isolated Na⁰–In⁰ atom pair, lowest state found, φ defined by V(r) = (Z_1Z_2e²/4πε_0r)φ(r) by scalar-relativistic r2SCAN (remark: not checked against measurements) -> φ(r = 1.8 Å) 0.000993, φ(r = 2 Å) 0.000543, φ(r = 2.2 Å) 0.000223, φ(r = 2.4 Å) 1.22e-05, φ(r = 2.6 Å) -0.000122
isolated Cu⁰–Os⁰ atom pair, lowest state found, φ defined by V(r) = (Z_1Z_2e²/4πε_0r)φ(r) by scalar-relativistic r2SCAN (remark: not checked against measurements) -> φ(r = 0.35 Å) 0.0855, φ(r = 0.4 Å) 0.0660, φ(r = 0.45 Å) 0.0519, φ(r = 0.5 Å) 0.0414, φ(r = 0.6 Å) 0.0264, φ(r = 0.7 Å) 0.0166
isolated Al⁰–Ga⁰ atom pair, lowest state found, φ defined by V(r) = (Z_1Z_2e²/4πε_0r)φ(r) by scalar-relativistic r2SCAN (remark: not checked against measurements) -> φ(r = 1.8 Å) 0.000386, φ(r = 2 Å) -0.000219, φ(r = 2.2 Å) -0.000537
isolated C⁰–Nb⁰ atom pair, lowest state found, φ defined by V(r) = (Z_1Z_2e²/4πε_0r)φ(r) by scalar-relativistic r2SCAN (remark: not checked against measurements) -> φ(r = 0.4 Å) 0.112, φ(r = 0.45 Å) 0.0911, φ(r = 0.5 Å) 0.0751, φ(r = 0.6 Å) 0.0521, φ(r = 0.7 Å) 0.0357, φ(r = 0.8 Å) 0.0237
isolated Br⁰–Cd⁰ atom pair, lowest state found, φ defined by V(r) = (Z_1Z_2e²/4πε_0r)φ(r) by scalar-relativistic r2SCAN (remark: not checked against measurements) -> φ(r = 0.3 Å) 0.125, φ(r = 0.35 Å) 0.0990, φ(r = 0.4 Å) 0.0802, φ(r = 0.45 Å) 0.0637, φ(r = 0.5 Å) 0.0507, φ(r = 0.6 Å) 0.0341
isolated Mn⁰–Sr⁰ atom pair, lowest state found, φ defined by V(r) = (Z_1Z_2e²/4πε_0r)φ(r) by scalar-relativistic r2SCAN (remark: not checked against measurements) -> φ(r = 0.25 Å) 0.179, φ(r = 0.3 Å) 0.143, φ(r = 0.35 Å) 0.111, φ(r = 0.4 Å) 0.0874, φ(r = 0.45 Å) 0.0703, φ(r = 0.5 Å) 0.0574
isolated Kr⁰–Pd⁰ atom pair, lowest state found, φ defined by V(r) = (Z_1Z_2e²/4πε_0r)φ(r) by scalar-relativistic r2SCAN (remark: not checked against measurements) -> φ(r = 2.2 Å) 4.53e-06, φ(r = 2.4 Å) -2.85e-05
isolated Sc⁰–I⁰ atom pair, lowest state found, φ defined by V(r) = (Z_1Z_2e²/4πε_0r)φ(r) by scalar-relativistic r2SCAN (remark: not checked against measurements) -> φ(r = 1.2 Å) 0.00631, φ(r = 1.3 Å) 0.00470, φ(r = 1.4 Å) 0.00349, φ(r = 1.5 Å) 0.00254, φ(r = 1.6 Å) 0.00180, φ(r = 1.8 Å) 0.000726
an isolated pair of neutral Sc and Ag atoms, lowest electronic state found, the interaction energy over the bare nuclei's repulsion by scalar-relativistic r2SCAN (remark: not checked against measurements) -> φ(r = 2 Å) 4.26e-05, φ(r = 2.2 Å) -0.000148, φ(r = 2.4 Å) -0.000257
isolated Sn⁰–Os⁰ atom pair, lowest state found, φ defined by V(r) = (Z_1Z_2e²/4πε_0r)φ(r) by scalar-relativistic r2SCAN (remark: not checked against measurements; lacks spin-orbit coupling, which matters here) -> φ(r = 1.8 Å) 0.000208, φ(r = 2 Å) -7.51e-06, φ(r = 2.2 Å) -0.000108
isolated Cu⁰–Nb⁰ atom pair, lowest state found, φ defined by V(r) = (Z_1Z_2e²/4πε_0r)φ(r) by scalar-relativistic r2SCAN (remark: not checked against measurements) -> φ(r = 0.7 Å) 0.0226, φ(r = 0.8 Å) 0.0147, φ(r = 0.9 Å) 0.00987, φ(r = 1 Å) 0.00673, φ(r = 1.1 Å) 0.00460, φ(r = 1.2 Å) 0.00311
isolated Si⁰–Au⁰ atom pair, lowest state found, φ defined by V(r) = (Z_1Z_2e²/4πε_0r)φ(r) by scalar-relativistic r2SCAN (remark: not checked against measurements) -> φ(r = 2 Å) -0.000366
free pair of neutral lithium atoms, lowest state found, φ defined by V(r) = (Z_1Z_2e²/4πε_0r)φ(r) by scalar-relativistic r2SCAN (remark: not checked against measurements) -> φ(r = 0.25 Å) 0.391, φ(r = 0.3 Å) 0.341, φ(r = 0.35 Å) 0.296, φ(r = 0.4 Å) 0.255, φ(r = 0.45 Å) 0.218, φ(r = 0.5 Å) 0.186
an isolated pair of neutral Y and Hg atoms, lowest electronic state found, the interaction energy over the bare nuclei's repulsion by scalar-relativistic r2SCAN (remark: not checked against measurements) -> φ(r = 1.4 Å) 0.00157, φ(r = 1.5 Å) 0.00114, φ(r = 1.6 Å) 0.000838, φ(r = 1.8 Å) 0.000450, φ(r = 2 Å) 0.000234, φ(r = 2.2 Å) 0.000112
isolated Na⁰–V⁰ atom pair, lowest state found, φ defined by V(r) = (Z_1Z_2e²/4πε_0r)φ(r) by scalar-relativistic r2SCAN (remark: not checked against measurements; r2SCAN's free V atom has a configuration that isn't the lowest in CCSD(T)) -> φ(r = 2.2 Å) 0.000124, φ(r = 2.4 Å) -0.000169, φ(r = 2.6 Å) -0.000364
an isolated pair of neutral He and Cl atoms, lowest electronic state found, the interaction energy over the bare nuclei's repulsion by scalar-relativistic r2SCAN (remark: not checked against measurements) -> φ(r = 0.6 Å) 0.0830, φ(r = 0.7 Å) 0.0572, φ(r = 0.8 Å) 0.0412, φ(r = 0.9 Å) 0.0314, φ(r = 1 Å) 0.0244, φ(r = 1.1 Å) 0.0190